First-principles data

| Crystal | Symmetry | Case | Method | Remark | DOS near EF (about ±0.4 eV) [states/eV per atom] |
|---|---|---|---|---|---|
| GaBAs₂ | P3m1, trigonal | - | revTPSS | - | 0.070 |
| MgAl₃B₈ | P6/mmm, hexagonal | neutral magnesium monovacancy, 48-atom simulation cell | DFT (PBE) | doubtful | 0.117 |